Calculated properties

We ran PBEsol ΔSCF on HSE06 geometries on a Si atom (bonded to 1 F at 1.60 Å, 1 O at 1.62 Å and 2 N at 1.70 to 1.77 Å; bonded to the added F; 4.1 Å into the amorphous Si4O5N2 from the interface) at a Si dangling bond (backed by two N and one O) with added F (charge 0; 4.1 Å into the amorphous Si4O5N2 from the interface) in a stack of Si4O5N2 on Si(001) (remark: atoms' shifts narrowly missed their lab check; one small model of the interface; the frozen core made Si's shifts 12% too large in test molecules) and found that its core-level Si 2p binding-energy shift (relative to the same atom without the defect) is 0.95 eV, its initial-state part of the Si 2p shift (relative to the same atom without the defect) is 0.78 eV and its final-state (screening) part of the Si 2p shift (relative to the same atom without the defect) is 0.17 eV.

We ran PBEsol ΔSCF on r2SCAN geometries on the complex formed by substitutional S and Cl in an interstitial position in diamond cubic silicon (charge +1, atom: Si with 3 Si at 2.33 to 2.38 Å, 1 S at 2.34 Å and 1 Cl at 3.00 Å, 2.3 Å from the defect) (remark: such values missed their lab check; one k-point can split like atoms by about 0.3 eV; the frozen core may make Si's shifts 10 to 20% too large) and found that its core-level Si 2p binding-energy shift (relative to the perfect crystal) is 0.90 eV.

When a Si atom (bonded to 4 C at 1.78 to 1.89 Å; 2.6 Å from the defect's centre; 3.6 Å into the 4H-SiC from the interface at the C face (000-1) of 4H-SiC) at interstitial C (charge 0; spin moment 2 μB; 6.1 Å into the 4H-SiC from the interface at the C face (000-1) of 4H-SiC) in a stack of 4H-SiC slab with SiO2-covered polar surfaces is calculated with PBEsol ΔSCF on HSE06 geometries (remark: atoms' shifts narrowly missed their lab check; one small model of the interface; the mean of any spin-split line; the frozen core made Si's shifts 12% too large in test molecules), the core-level Si 2p binding-energy shift (relative to the same atom without the defect) is -0.45 eV.

When a Si atom (bonded to 1 H at 1.51 Å and 4 O at 1.71 to 1.74 Å; bonded to the added H; 3.2 Å into the amorphous SiO2 from the interface) at interstitial H (charge -1; 4.3 Å into the amorphous SiO2 from the interface) in a stack of SiO2 on Si0.75Ge0.25(001) strained to Si is calculated with PBEsol ΔSCF on HSE06 geometries (remark: atoms' shifts narrowly missed their lab check; one small model of the interface; the alloy is an ordered stand-in; the frozen core made Si's shifts 12% too large in test molecules), the core-level Si 2p binding-energy shift (relative to the same atom without the defect) is -1.99 eV, the initial-state part of the Si 2p shift (relative to the same atom without the defect) is -1.71 eV and the final-state (screening) part of the Si 2p shift (relative to the same atom without the defect) is -0.28 eV.